Simulation summary

Compound & Case & Functional & Remark & Ionisation potential averaged over the two faces [eV] & Mean electron affinity of the two faces [eV] & Calculated bandgap energy (counting any surface states) [eV] \\
\hline
unsupported (110) nanosheet comprising 8 cationic layers of c-HfO2 (Fm-3m) & unpassivated & r2SCAN+rVV10 & not checked against measurements; the film left that phase as it relaxed, and what it became depends on the search; the k-mesh can miss a band edge & 5.55 & 1.59 & 4.0 \\